DFT results

compound & symmetry & case & functional & remark & density of states within about 0.2 eV of the Fermi level [states/eV per atom] \\
\hline
AuAg & R-3m & (10-10) slab, 6.8 Å slab & DFT-PBE & - & 0.365 \\
SrAlGe & P-6m2 & (11-20) surface, 6.4 Å film & DFT-PBEsol & doubtful & 0.424 \\